First-principles data

TiMoPd [P4/nmm] | HSE06 | wavenumber of the lowest-lying optical phonon at the Brillouin zone centre (negative if imaginary): 100.7 1/cm